ordered K0.75Rb0.25NaTe (P-43m)
functional: PBEsol
lattice constant a: 7.760 Å
density: 2.861 g/cm³
mean distance to the nearest neighbour: 3.341 Å

Al3As2Sb (P3m1)
functional: r2SCAN
lattice constant a: 4.121 Å
lattice constant c: 20.40 Å
density: 3.902 g/cm³
mean distance to the nearest neighbour: 2.505 Å
shortest distance from Sb to its first shell of neighbours: 2.593 Å
longest distance from Sb to its first shell of neighbours: 2.670 Å

ReSnS4 (P2/m)
functional: r²SCAN+rVV10
lattice constant a: 5.545 Å
lattice constant b: 3.387 Å
lattice constant c: 6.480 Å
density: 5.917 g/cm³
mean distance to the nearest neighbour: 2.418 Å
β of the conventional cell: 92.69 °

monoclinic BaBiO3 (C2/m), +1% biaxial strain in the (100) plane
functional: PBE
lattice constant a: 10.74 Å
lattice constant b: 6.276 Å
lattice constant c: 6.326 Å
density: 7.570 g/cm³
mean distance to the nearest neighbour: 2.294 Å
shortest distance from O to its first shell of neighbours: 2.155 Å
measured: BaBiO3 (perovskite, C2/m): a = 4.354 Å (pseudo-cubic cell parameter of monoclinic crystal, powder x-ray diffraction, on the paper's own axes); unstrained BaBiO3 (orthorhombic): density 7.88 g/cm³

ordered Cd0.25Hg0.25Zn0.5S (P3m1), +2% (0001) biaxial strain
functional: r2SCAN
lattice constant a: 4.046 Å
lattice constant c: 13.04 Å
density: 5.137 g/cm³
mean distance to the nearest neighbour: 2.420 Å
shortest distance from Zn to its first shell of neighbours: 2.328 Å
longest distance from Zn to its first shell of neighbours: 2.431 Å

Al3PAs2 (I-4m2), +1.2% uniaxial strain parallel to [001]
functional: PBE
lattice constant a: 3.986 Å
lattice constant c: 17.15 Å
density: 3.191 g/cm³
mean distance to the nearest neighbour: 2.443 Å
shortest distance from P to its first shell of neighbours: 2.412 Å
longest distance from P to its first shell of neighbours: 2.412 Å

LaCd3 (Fm-3m), at 3 GPa
functional: r2SCAN
lattice constant a: 7.262 Å
density: 8.258 g/cm³
mean distance to the nearest neighbour: 3.145 Å
mean distance from the La site to its 8 nearest neighbours: 3.145 Å

VNbTiN3 (C2)
functional: PBE
lattice constant a: 5.233 Å
lattice constant b: 9.106 Å
lattice constant c: 3.007 Å
density: 6.617 g/cm³
mean distance to the nearest neighbour: 2.103 Å